Calculated properties

formula & space group & functional & heat of formation [eV atom⁻¹] \\
\hline
IrO5P & No. 15 & r²SCAN & -1.5 \\